When Co substituting for Si at the asymmetric 61.9° grain boundary (1 -5 5)/(-7 -1 1) (Σ17) in fluorite CoSi2 (lowest arrangement found, 7.93 antisite atoms per nm²) is calculated with LAK + Landauer transport (remark: the same calculation in r2SCAN missed its lab check on pure metals' clean boundaries; a lower structure may exist; without spin, though a magnetic state lies lower; may not be converged), the specific resistance is 3.52 fΩ m², the mean electron reflection probability (incident from the (1 -5 5) grain) is 73.7 %, the mean electron reflection probability (incident from the (-7 -1 1) grain) is 73.4 % and the Landauer conductance per area is 0.2090 ×10¹⁵ S/m².

We ran r2SCAN + Landauer transport on the Al-rich antiphase boundary on (1 0 0) with displacement vector 1/2[1 -1 0] in L12 Al3Sc (remark: this method missed its lab check on pure metals' clean boundaries) and found that its specific resistance is 1.39 fΩ m², its mean electron reflection probability is 44.7 % and its Landauer conductance per area is 0.3214 ×10¹⁵ S/m².